We ran r2SCAN+rVV10 on Ga0.75Sc0.25N in the NaCl (B1) structure containing 33.3% aluminum on the metal sites (cell and ions relaxed to zero stress, single Ga20Al16Sc12N48 SQS cell) and found that its unit-cell volume per cation site is 19.03 Å3.
When the 54 In atoms in amorphous In-Ga mixed oxide with a molar In-to-Ga ratio of 3:1 (defect-free quenched configuration #1) is calculated with r2SCAN with semicore states (remark: such values missed their lab check, which had only other elements; a learned potential made the glass), the mean absolute ¹¹⁵In quadrupolar coupling constant C_Q over all sites is 215 MHz, the ⟨abs(C_Q)⟩ of ¹¹⁵In over the 20 sites with 5 In–O bonds each is 207 MHz and the ⟨abs(C_Q)⟩ of ¹¹⁵In over the 31 sites with 6 In–O bonds each is 219 MHz.
When the gas-phase ion-pair formation e⁻ + AlMe3(py) → AlMe2(py)⁺ + CH3⁻ + e⁻ (py: pyridine) is calculated with r2SCAN-D4//ωB97X-D3(BJ) (remark: not checked against measurements), the thermochemical threshold Eth(0 K) is 8.02 eV.
We ran r²SCAN on the tetragonal (P42/nmc) phase of ZrO2 doped with Mn on 9.38% of cation sites, with 4.69% of the O sites vacant for charge compensation (cell and ions relaxed to zero stress, single Zr29Mn3O61 SQS cell) (remark: the same calculation in r2SCAN+rVV10 missed its lab check; a more distorted form of the stress-free polar phase is lower; an electronic state is unsure) and found that its energy relative to the polar orthorhombic Pca2_1 phase is -30.5 meV per formula unit.